Computed values

ScMg4Al3B16 in P6/mmm, (10-18) surface / r²SCAN / specific surface energy: 2.15 J m-2
(1 0 1)-oriented orthorhombic Pa2Si2O9 surface in Pmmn, #59 / r²SCAN / specific surface energy: 0.73 J m-2
(1 3 0)-oriented monoclinic Sb3AsO6 surface in P21, #4 / r2SCAN+rVV10 (remark: may be polar) / specific surface energy: 0.61 J m-2
(10-11)-oriented trigonal GaInPtSr2As3 surface in P3m1, #156 / r²SCAN / specific surface energy: 0.80 J m-2